DFT results

Task: estimate the HSE06 result for CaZn2SiAs (space group I4mm, No. 107).
Answer: volume per atom 19.4 Å³ per atom

Task: estimate the LAK result for InAl3P3Bi (space group P3m1, No. 156).
Answer: volume per atom 25.1 Å³ per atom